First-principles data

compound & symmetry & theory & formation energy [eV per atom] \\
\hline
ThAl2Pt & Cmcm & r²SCAN+SOC & -0.89 \\